## Al(111)-supported Au2 cluster, before reaction with the surface
GGA-PBEsol results
remark: the same calculation in r2SCAN+rVV10 missed its lab check
energy of the heaped or upright form less the flat-lying form: 1.71 eV

## cluster of 2 Fe atoms on a WSe₂ monolayer, before reaction with the surface
GGA-PBEsol results
remark: the same calculation in r2SCAN+rVV10 missed its lab check; rests on an intact structure that is metastable against reacting with the surface; the flat form isn't level
energy of the heaped or upright form less the flat-lying form: 0.06 eV

## a 4-atom W cluster on hydroxylated α-Al2O3(0001), with 15.3 bridging OH per nm², unreacted with the surface
r2SCAN+rVV10 results
remark: this method missed its lab check; may include a change of the surface itself; rests on an intact structure that is metastable against reacting with the surface; the flat form isn't level
energy of the heaped or upright form less the flat-lying form: -0.92 eV

## Ni_6 cluster on the bare TiN(111) surface with Ti as the outermost layer, before reaction with the surface
RPBE results
remark: the same calculation in r2SCAN+rVV10 missed its lab check; the slab's magnetism may be an artefact
energy of the heaped or upright form less the flat-lying form: 1.82 eV

## W_5 cluster on the clean m-HfO₂(1̄11) surface, before reaction with the surface
r2SCAN+rVV10 results
remark: this method missed its lab check; rests on an intact structure that is metastable against reacting with the surface
energy of the heaped or upright form less the flat-lying form: -1.13 eV

## 3-atom nickel cluster on an unsupported MoS₂ monolayer with one out of 16 upper-layer S atoms missing, before reaction with the surface
rev-vdW-DF2 results
remark: the same calculation in r2SCAN+rVV10 missed its lab check
energy of the heaped or upright form less the flat-lying form: 1.46 eV

## Cu(111)-supported Ir4 cluster, before reaction with the surface
RPBE results
remark: the same calculation in r2SCAN+rVV10 missed its lab check; a larger cell may hold a lower, longer shape
energy of the heaped or upright form less the flat-lying form: 1.42 eV

## 2-atom copper cluster supported on monolayer HfS₂ in the 1T phase, before reaction with the surface
GGA-PBEsol results
remark: the same calculation in r2SCAN+rVV10 missed its lab check
energy of the heaped or upright form less the flat-lying form: 1.31 eV

## cluster of 4 Ni atoms on a MoSe₂ monolayer, before reaction with the surface
GGA-PBEsol results
remark: the same calculation in r2SCAN+rVV10 missed its lab check; rests on an intact structure that is metastable against reacting with the surface
energy of the heaped or upright form less the flat-lying form: -0.31 eV

## NiAl(110)-supported Ru_2 cluster (bare support), before reaction with the surface
r2SCAN+rVV10 results
remark: this method missed its lab check
energy of the heaped or upright form less the flat-lying form: 2.33 eV

## a 5-atom Sb cluster on bare cubic TaN(100), distorted, unreacted with the surface
GGA-PBEsol results
remark: the same calculation in r2SCAN+rVV10 missed its lab check; a larger cell may hold a lower, longer shape; a soft, vacancy-free slab, unlike the real crystal
energy of the heaped or upright form less the flat-lying form: 0.73 eV

## GaN(101̄0)-supported Ag_6 cluster (bare support), before reaction with the surface
r2SCAN+rVV10 results
remark: this method missed its lab check; a larger cell may hold a lower, longer shape
energy of the heaped or upright form less the flat-lying form: 0.04 eV

## Bi cluster with 5 atoms on H-covered Si(111), at one H per top Si atom, before reaction with the surface
r2SCAN+rVV10 results
remark: this method missed its lab check; the program warned about an electronic state
energy of the heaped or upright form less the flat-lying form: -1.06 eV

## Rh_5 cluster on the bare WC(0001) surface with W as the outermost layer, before reaction with the surface
r2SCAN+rVV10 results
remark: this method missed its lab check; a larger cell may hold a lower, longer shape
energy of the heaped or upright form less the flat-lying form: 2.86 eV

## a 6-atom Ni cluster on bare MgO(100), unreacted with the surface
r2SCAN+rVV10 results
remark: this method missed its lab check; the flat form isn't level
energy of the heaped or upright form less the flat-lying form: -1.06 eV

## Ir(111)-supported Pt4 cluster, before reaction with the surface
GGA-PBEsol results
remark: the same calculation in r2SCAN+rVV10 missed its lab check; a larger cell may hold a lower, longer shape
energy of the heaped or upright form less the flat-lying form: 0.91 eV

## Mo(110)-supported Sn4 cluster, before reaction with the surface
RPBE results
remark: the same calculation in r2SCAN+rVV10 missed its lab check
energy of the heaped or upright form less the flat-lying form: 1.25 eV

## a 4-atom Ru cluster on monolayer h-BN, unreacted with the surface
rev-vdW-DF2 results
remark: the same calculation in r2SCAN+rVV10 missed its lab check
energy of the heaped or upright form less the flat-lying form: -0.14 eV

## Ti_4 cluster on α-cristobalite SiO₂(101) with 4.9 single silanols per nm², before reaction with the surface
r2SCAN+rVV10 results
remark: this method missed its lab check; may include a change of the surface itself; rests on an intact structure that is metastable against reacting with the surface; the flat form isn't level
energy of the heaped or upright form less the flat-lying form: -0.40 eV

## ZrN(100)-supported Ir_3 cluster (bare support), before reaction with the surface
RPBE results
remark: the same calculation in r2SCAN+rVV10 missed its lab check; the program warned about an electronic state
energy of the heaped or upright form less the flat-lying form: -0.58 eV

## Ru(0001)-supported Ta5 cluster, before reaction with the surface
GGA-PBEsol results
remark: the same calculation in r2SCAN+rVV10 missed its lab check
energy of the heaped or upright form less the flat-lying form: 1.38 eV

## AlN(101̄0)-supported Mo_3 cluster (bare support), before reaction with the surface
r2SCAN+rVV10 results
remark: this method missed its lab check
energy of the heaped or upright form less the flat-lying form: 1.22 eV

## Al_3 on graphene, before reaction with the surface
GGA-PBEsol results
remark: the same calculation in r2SCAN+rVV10 missed its lab check
energy of the heaped or upright form less the flat-lying form: 0.02 eV

## In_6 on β-Mo₂N-structured tetragonal W₂N(001), bare surface, before reaction with the surface
GGA-PBEsol results
remark: the same calculation in r2SCAN+rVV10 missed its lab check; a larger cell may hold a lower, longer shape; the surface is metastable, as it has a lower form
energy of the heaped or upright form less the flat-lying form: 0.37 eV